| Crystal | Space group | Case | Functional | Result |
|---|---|---|---|---|
| PaMn2 | P63/mmc | - | DFT-r2SCAN | magnetic moment 0.65 μB per atom |
| tetragonal B2AsP | No. 122 | temperature: 300 | DFT-r2SCAN | lattice thermal conductivity along c at 300 K by the Boltzmann equation in r2SCAN 258.02 W/(m K) |
| monoclinic HfZr5N4 | No. 12 | - | Ziman's formula (on r²SCAN's electron-phonon coupling, with PBEsol's spin-orbit correction) | rise of the phonon-limited resistivity with temperature at 300 K in r2SCAN, with any correction for spin-orbit coupling 0.408 % per K |
| hexagonal CaRh3Ga2 | No. 191 | - | DFT-r2SCAN | magnetic moment 0.00 μB per atom |
| monoclinic BaSrMg4BiAs3 | No. 12 | - | DFT-HSE06 | calculated band gap 1.30 eV |
| orthorhombic BaCuScS3 | No. 63 | - | phonons at Γ and the response to a field (r²SCAN) | static permittivity, as AMSET was given it 17.5; polar phonon's effective energy 34 meV |
| tetragonal ErFe2Ga2C | No. 123 | - | DFT-r2SCAN | volume 13.8 Å³ per atom |
| orthorhombic LiGe | No. 63 | - | rev-vdW-DF2 | magnetic moment 0.00 μB per atom |